Within PBEsol, La3CoGa10 [Immm] is found to have a formation energy of -0.58 eV/atom.

Rb2MgSiTe4 [I-42m] was studied in HSE06, where its theoretical band gap equals 2.24 eV.

Within r2SCAN, NaO$_6$SbSrZr [F$\bar{4}$3m, No. 216] is found to have a volume of 13.1 Å³/atom.

GdRhTe [F$\bar{4}$3m, No. 216] was studied in Boltzmann equation in r²SCAN (remark: without scattering by spins), where its ratio of the best direction's lattice thermal conductivity to the worst's at 300 K by the Boltzmann equation in r2SCAN equals 1.00, its lattice thermal conductivity in its worst direction at 300 K by the Boltzmann equation in r2SCAN equals 4.86 W/(m K) and its mean lattice thermal conductivity at 300 K by the Boltzmann equation in r2SCAN equals 4.86 W/(m K).

Within vdW-DF-cx, InS$_3$Sc [R3m, No. 160] is found to have a formation energy of -1.27 eV/atom.

Within r2SCAN, Nb2V3Si4 [P21/c] (remark: the magnetic order is undecided) is found to have a largest atomic moment of 0.24 μB, a magnetisation of 0.00 T, a size of the spin polarisation at Fermi level of 0.00 % and a lead of parallel spins over the best other order of 0.0 meV per magnetic atom.

BaNd$_2$S$_5$Zn [I4/mcm, No. 140] was studied in r2SCAN, where its formation energy equals -2.10 eV/atom.

CaB2C6 [Cccm] was studied in r²SCAN+rVV10, where its theoretical band gap equals 0.00 eV.